Computed values

beta-Ga₂O₃ in #12, As substituting for Ga (As_Ga), lowest-energy configuration for each charge state by DD-r2SCAN (remark: not checked against measurements) => algebraically smallest eigenvalue of Pij, the elastic dipole tensor, in the +2 charge state with EF at the valence-band edge (positive if the crystal expands) 0.1 eV, middle of the three eigenvalues of the elastic dipole P, charge state q = +2, Fermi level pinned at the VBM, P > 0 for expansion 0.7 eV, most positive principal value of the elastic dipole tensor for charge state +2, Fermi level pinned at the VBM (positive for an expansive defect) 2.7 eV
H-covered Si(001)-2×1, reaction GeH4(g) + H* → GeH3* + H2(g) (exchange with a surface group; the molecule's Ge atom gives one of its own H atoms to the leaving group, and takes the surface's) at a surface Ge atom next to Ge, 2.36 nm² cell by transition-state theory on ωB97M-V//r2SCAN+rVV10 (remark: not checked against measurements; a lower path may exist) => log10 of the gas-surface reaction rate in s⁻¹ per free site at a reactant gas pressure of 1 Torr and 400 °C -10.1, log10 of the gas-surface reaction rate in s⁻¹ per free site at a reactant gas pressure of 1 Torr and 600 °C -6.5, log10 of the gas-surface reaction rate in s⁻¹ per free site at a reactant gas pressure of 1 Torr and 800 °C -4.2, log10 of the gas-surface reaction rate in s⁻¹ per free site at a reactant gas pressure of 1 Torr and 1000 °C -2.7, log10[k(400 °C)/s⁻¹], starting from the adsorbed state -2.7, log10[k(600 °C)/s⁻¹], starting from the adsorbed state 1.0
Si substituting for Al at the coincidence interface of Al3Sc(111) with two sheets of graphene, 0.87 nm² per solute atom, 3:16 coincidence of surface unit cells, 30° in-plane rotation, strain in graphene of 1.8% and 1.8% by r2SCAN+rVV10 (remark: not checked against measurements; an idealized interface, with no sites tried inside the graphene) => substitutional-solute segregation energy to the Al₃Sc fracture surface from bulk Al₃Sc (negative for favorable segregation) -0.53 eV
cubic Al in #225, defect pair of copper and off-center sulfur, each replacing one aluminum atom,, 108-site supercell, pair separation 4.34 Å, lattice-site separation 3.99 Å, no common host neighbors, S coordinated by 3 Al by r2SCAN (remark: this method missed its lab check on indium's pairs in Cu and Ag; may include binding to the vacancy beside S; may not be converged with the k-mesh) => Eb (positive if bound) 0.001 eV
4H-CSi in #186, K substituting for Si (K_Si), site 2a, first shell 4 × C at 1.88 Å on average, μi = μi(elemental) by r2SCAN with HSE06 band edges (remark: not converged with the cell's size; not checked against measurements) => defect formation energy E^f for a mid-gap Fermi level 9.41 eV, defect charge state q (EF at midgap) 0.00 e
cubic Mo in #229, surface step with line direction [010] on the (100) plane, unreconstructed monolayer-high step modeled by a (701) vicinal slab with 10.9 Å terraces, at the Mo site having 8 neighbors within a radius of 3.25 Å by PBEsol => outward displacement from the bulk position normal to the vicinal surface -0.21 Å, average bond length change relative to bulk -3.4 %, occupied d-band center relative to the Fermi level -2.09 eV
Re_B in free-standing monolayer h-BN by r2SCAN+rVV10 (remark: depends on the cell's size; a lower bound, as the guest's own compounds aren't counted; not checked against measurements) => neutral defect formation energy under B-rich conditions, with μ_Re referenced to hcp Re 8.90 eV, neutral defect formation energy under N-rich conditions, with μ_Re referenced to hcp Re 6.21 eV
solid Ga2(C6H14NO)2(Me)4 (C6H14NO has SMILES CNCC(C)(C)C[O-]), P21/c molecular solid, 2 f.u. in each primitive cell, hypothetical packing borrowed from the analogous aluminum compound by rev-vdW-DF2 => mean bond length ⟨d(Ga–O)⟩ 2.066 Å, mean bond length ⟨d(Ga–C)⟩ 1.989 Å, mean bond length ⟨d(Ga–N)⟩ 2.331 Å, closest intermolecular C···H contact 2.50 Å, intermolecular d_min(H···H) 2.21 Å, closest intermolecular N···C contact 3.41 Å
Ru(0001), with a quarter layer of O in hcp hollows (2×2), surface Ru atom (bonded to 9 Ru, and to Cl of the adsorbate; 1.2 Å below the adsorbate-free surface's top heavy atom; one of 3 alike) beside reacted WOCl4 (split into Cl3OW (on O and Ru) and Cl (on Ru)), coverage 0.99 per nm² by r2SCAN on r2SCAN+rVV10 geometries (remark: other products may be lower) => Ru Bader charge (ground state) 0.12 e, Bader charge of Ru with the core hole (hole charge included) -0.18 e
β-Si3N4(0001) with 6.0 OH and 6.0 NH per nm², reaction O-H* + Mo(NtBu)2(NMe2)2 → O-Mo(NtBu)2(NMe2)* + HNMe2 (Mo(NtBu)2(NMe2)2 = bis(tert-butylimido)bis(dimethylamido)molybdenum), 1.50 nm² cell, gas at 10 Pa by transition-state theory on ωB97M-V//r2SCAN+rVV10 (remark: r2SCAN+rVV10 missed its lab check on sticking probabilities; a lower path may exist; the saddle may be that of another motion; the slab has a lower form) => common logarithm of the net per-site reaction rate in s⁻¹ at 150 °C, competition from other reactions ignored 4.1, common logarithm of the net per-site reaction rate in s⁻¹ at 250 °C, competition from other reactions ignored 3.8, common logarithm of the net per-site reaction rate in s⁻¹ at 350 °C, competition from other reactions ignored 2.8, common logarithm of the net per-site reaction rate in s⁻¹ at 450 °C, competition from other reactions ignored 1.8
the aqueous cleavage of the Si-O bond of Si(NH2)(OH)2-OSiH3 (a cluster model of silicon oxynitride) by HF, 3 further explicit waters, etchant at 1 mol/L, associative path by LC-ωPBE-D3(BJ)/SMD//B3LYP-D4 (remark: this method missed its lab check; probably overstates the barrier, as another protonated group would leave first) => Gibbs free energy barrier at 25 °C (largest rise from the reactants or any preceding minimum) 72.1 kJ/mol, log10(k_Eyring/s⁻¹) per bond at 25 °C with 1 mol/L etchant 0.2
CH₃Cl on the (111) surface of iridium by RPBE//rev-vdW-DF2 (remark: the same calculation in rev-vdW-DF2 missed its lab check) => adsorption energy E_ads (negative = bound) 0.13 eV, formation energy referenced to gas-phase CH₄, HCl and H₂ 1.07 eV
Si(110) with a single hydrogen atom chemisorbed on each first-layer silicon atom, etch step (*Si)(*SiH)SiF2 + HF(g) → (*Si)SiF3 + *SiH2 (HF breaking the Si-Si chain bond; once the site has reacted with 1 HF), cell area 1.25 nm² by r2SCAN+rVV10 => change in the slab's outward dipole per simulation cell on going from the unreacted surface to the saddle point -0.05 e Å, TS Hirshfeld charge (reacting F atom) -0.11 e, TS Hirshfeld charge (reacting H atom) 0.07 e, change in surface-normal dipole per cell with products adsorbed vs. the pre-reaction surface (outward positive) -0.10 e Å
orthorhombic CaPdSn in #62, relaxed using the r2SCAN functional, b the shortest axis and c the longest by r2SCAN + Boltzmann transport with a constant mean free path (remark: not checked against measurements) => orbital contribution to the transverse MR ratio (3-axis avg., B·λ = 100 T·nm) 1.7 %, orbital contribution to the transverse MR ratio (3-axis avg., B·λ = 1000 T·nm) 37 %, longitudinal orbital magnetoresistance Δρ/ρ at Bℓ = 100 T nm, averaged over three axes 0.71 %, longitudinal orbital magnetoresistance Δρ/ρ at Bℓ = 1000 T nm, averaged over three axes 13 %
the aqueous cleavage of the Si-N bond of SiH(NH2)2-NHSiH3 (a cluster model of hydrogen-rich nitride or polysilazane) by water, 3 further explicit waters, in pure water, associative path by r2SCAN-D4/SMD//B3LYP-D4 (remark: this method missed its lab check; ωB97M-V's Si-N barriers are far below those from measured etch rates) => Gibbs free energy barrier at 25 °C (largest rise from the reactants or any preceding minimum) 62.4 kJ/mol, base-10 logarithm of the per-bond Eyring rate (s⁻¹) in neat water at 25 °C 1.9
tetragonal Al₂Cu in #140, randomly distributed C interstitials, c = 2.9/100 per lattice site by PBEsol => N(EF) 0.32 states/(eV atom)
gaseous Mo(NH3), name: amminemolybdenum by ωB97X-D3(BJ) (remark: a ground state's spin is unsure) => Mo–N interatomic distance 2.530 Å
O_i in a-In-Ga-Zn-O (In:Ga:Zn = 4:1:1), at a site where it rests at charge 0 as a peroxide ion, with O bonded to In at 2.15 Å, In at 2.37 Å, and O bonded to In at 2.15 Å, In at 2.28 Å, In at 2.38 Å, Fermi level at the conduction band minimum, against ½O2 by HISS (remark: a learned potential made the glass; not checked against measurements, and a related check on crystals missed; one site in one model) => energy of formation for charge state 0 0.75 eV, energy of formation for charge state -2 -0.77 eV
OH-terminated a-SiO₂, 4.1 OH/nm², etch step (*O)2SiF(OH) + HF(g) + NH3(g) → (*O)SiF2(OH) + *OH + NH3(g) (HF breaking the Si-O back bond, with NH3 as the proton's relay), one Si at the site coordinated before the step to F at 1.59 Å and O at 1.59, 1.61 and 1.63 Å, 1.45 nm² simulation cell by rev-vdW-DF2//r2SCAN+rVV10 (remark: not checked against measurements; a better way to the gas may need less; one patch of a glass that a learned potential made; one site of one small amorphous model; the reference surface relaxed to a lower form; the surface is metastable, as it has a lower form) => desorption energy of the gaseous reaction product 0.76 eV
hexagonal GeHfOs in #189, geometry optimized at the r²SCAN level by r2SCAN + Boltzmann transport with a constant mean free path (remark: not checked against measurements) => orbital contribution to the transverse MR ratio (3-axis avg., B·λ = 100 T·nm) 1.2 %, orbital contribution to the transverse MR ratio (3-axis avg., B·λ = 1000 T·nm) 48 %, longitudinal orbital magnetoresistance Δρ/ρ at Bℓ = 100 T nm, averaged over three axes 0.50 %, longitudinal orbital magnetoresistance Δρ/ρ at Bℓ = 1000 T nm, averaged over three axes 11 %
bare TiN(100), reaction [C6H6N]* + Ru(dmbd)(CO)3 → [C6H6N]Ru(dmbd)(CO)2* + CO (Ru(dmbd)(CO)3 = tricarbonyl(2,3-dimethylbutadiene)ruthenium) at a full inhibitor layer of aniline (bound by aniline → C6H6N* + ½ H2; 4.5 per nm²), 1.78 nm² cell, gas at 10 Pa by transition-state theory on r2SCAN+rVV10 (remark: not checked against measurements; from a constrained structure, not a true saddle; its electronic state is in doubt; the final products' energy is unknown; with estimated vibrations) => common logarithm of the net per-site reaction rate in s⁻¹ at 150 °C, competition from other reactions ignored -55.3, common logarithm of the net per-site reaction rate in s⁻¹ at 250 °C, competition from other reactions ignored -45.4, common logarithm of the net per-site reaction rate in s⁻¹ at 350 °C, competition from other reactions ignored -38.6
gas-phase dissociation SiEt(NMe2) → SiEt + NMe2 by CCSD(T)//ωB97X-D3(BJ) (remark: not checked against measurements) => bond cleavage energy at 0 K 4.06 eV
gaseous Al(C5Me5)Me2, name: dimethyl(pentamethylcyclopentadienyl)aluminium by ωB97M-V without VV10//ωB97X-D3(BJ) (remark: not checked against measurements) => mean electronic polarisability at zero frequency 24.4 Å^3
gas-phase dissociation ZrCpBr2⁺ → ZrCpBr⁺ + Br by ωB97M-V//ωB97X-D3(BJ) (remark: not checked against measurements) => fragmentation energy at 0 K 3.77 eV